MoCrSi2 (space group P21), (001) surface, 14.1 Å film / GGA-PBEsol / surface energy 2.51 J/m2
C40 tantalum digermanide / MACE-MPA-0 (machine-learned potential) / formation energy -0.23 eV/atom
FeIn$_{2}$S$_{4}$ (iron indium sulfide) (space group No. 141), Se substitutional on S, substitution level 1/16 / HSE03 / net spin moment of the cell 16 μB / largest spin moment on one atom 3.359 μB
C$_{2}$SiZr(11$\bar{2}$0) surface (space group No. 156), 8.3 Å thick / GGA-PBEsol / work function 3.99 eV
TiSe$_{2}$ (titanium diselenide), freestanding sheet / GGA-PBE / density of states within about 0.4 eV of the Fermi level 0.269 states/eV per atom
AgAl$_{3}$Na$_{2}$O$_{6}$ (space group No. 12) / MACE-MPA-0 (machine-learned potential) / formation energy -2.39 eV/atom
AlGeNa(100) surface (space group No. 129), 10.4 Å thick / GGA-PBEsol / work function 3.53 eV
TiAl (titanium aluminide) (space group No. 187), (11$\bar{2}$0) face, 8.5 Å thick / GGA-PBEsol / surface energy 1.68 J/m2
BaFe$_{2}$LaO$_{6}$ (space group No. 225) / LDA (remark: doubtful: the cell and its end members may not have kept one structure) / energy of mixing from BaFeO3 and LaFeO3 in the Pm-3m structure -26.34 meV/atom
In$_{3}$Ni$_{2}$(0001) surface (space group No. 164), 21.5 Å thick / GGA-PBE / surface energy 0.99 J/m2
CGe$_{3}$Si$_{3}$Sn(010) surface (space group No. 8), 3.8 Å thick / GGA-PBEsol / ionization potential 4.95 eV
Nowotny–Juza CdLiP / GGA-PBE / volume 19.2 Å³/atom
ZrSSe (space group P-3m1), sheet, 1 layer / r²SCAN (remark: doubtful) / electron affinity 5.13 eV
C11b tungsten disilicide(001) surface, 3.9 Å thick / GGA-PBEsol / work function 4.51 eV [expt.: WSi2 (I4/mmm): work function 4.62 eV]
Au3CuBi2In2Sn (space group P3m1) / LDA (remark: doubtful: the cell and its end members may not have kept one structure) / energy of mixing from Au3Bi3In2Sn and Au3Cu3In2Sn in the P3m1 structure 45.00 meV/atom
Co$_{3}$Fe$_{2}$Pt (space group No. 25) / GGA-PBEsol / volume 11.6 Å³/atom